Computed values

With BLYP, we obtain for FeCo₃PtNi₃ (P4mm) (uniaxial strain ∥ [001]: -1%) an electronic DOS in a window of about ±0.2 eV centered on the Fermi energy of 1.038 states/eV per atom, a spin polarization near the Fermi level of -65.69 % and a largest on-site spin moment of 2.719 μ_B.
With LDA, we obtain for TiN (+1.6% [111] uniaxial strain, lateral dimensions fixed) an electronic DOS in a window of about ±0.2 eV centered on the Fermi energy of 0.402 states/eV per atom, a mean Fermi speed of 7.295 10⁵ m/s, an elastic strain energy of 3.991 meV atom⁻¹ and an axial stress under uniaxial loading (tensile positive) of 8.540 GPa.
With TPSS, we obtain for TiPdSi₂ (P2₁/m) (ε_biax = +1.2% in the (100) plane) an electronic DOS in a window of about ±0.2 eV centered on the Fermi energy of 0.330 states/eV per atom.
Calculations on Pt2GeSi (P21/m) (+0.5% biaxial strain in the (010) plane) with RPBE yield an electronic DOS in a window of about ±0.2 eV centered on the Fermi energy of 0.266 states/eV per atom.
Calculations on Sr₄In₂PN (Amm2) with r²SCAN+D3(BJ) (remark: doubtful: the average over energy may be far from the value at the Fermi level itself, and can even change the other way) yield an electronic DOS in a window of about ±0.2 eV centered on the Fermi energy of 0.453 states/eV per atom.
Calculations on HfPtSi₄ (Amm2) with RPBE yield an electronic DOS in a window of about ±0.2 eV centered on the Fermi energy of 0.472 states/eV per atom.
With PBE, we obtain for KInSn (F-43m) (remark: doubtful) an electronic DOS in a window of about ±0.2 eV centered on the Fermi energy of 0.054 states/eV per atom.
With PBEsol, we obtain for CuSn₃ (P4/mmm) an electronic DOS in a window of about ±0.2 eV centered on the Fermi energy of 0.432 states/eV per atom, a mean Fermi speed of 10.90 10⁵ m/s, an isotropically averaged Drude plasma energy of 9.216 eV, a ħω_p,ab of 9.490 eV, a c-axis Drude plasma frequency of 8.641 eV and a ρ_0λ averaged over transport directions of 7.705 10⁻¹⁶ Ω m².
Calculations on Co₂NiZn (P4/mmm) with r²SCAN yield an electronic DOS in a window of about ±0.2 eV centered on the Fermi energy of 0.711 states/eV per atom, a mean Fermi speed of 3.213 10⁵ m/s, a spin polarization near the Fermi level of -62.69 % and a largest on-site spin moment of 1.794 μ_B.
Calculations on AgCdInSb2 (Cmc21) with SCAN yield an electronic DOS in a window of about ±0.2 eV centered on the Fermi energy of 0.353 states/eV per atom.
Calculations on TaHf2NbSi4 (Pmmm) with r²SCAN yield an electronic DOS in a window of about ±0.2 eV centered on the Fermi energy of 0.410 states/eV per atom.
With RPBE+D3, we obtain for AlGa2N2As (I-4m2) an electronic DOS in a window of about ±0.2 eV centered on the Fermi energy of 0.066 states/eV per atom.